First-principles data

* chalcopyrite CdSnP2, gap: HSE06, wavelength: 589, thickness: 500: r²SCAN theoretical Kane parameter Ep for the transition across the lowest direct bandgap 3.85 eV
* SrTeS3 (space group P212121, no. 19), temperature: 300: Boltzmann equation in PET-MAD, on a structure that the potential relaxed and DFT didn't off-diagonal fraction κOD/κL at 300 K (phonon Boltzmann transport, MLFF) 40 %, Γ_4ph/Γ_total of heat-carrying modes (300 K, BTE, ML potential) 11 %, phonon mean free path at which the normalized cumulative κL reaches 0.5 (BTE with an MLFF, T = 300 K) 3.3 nm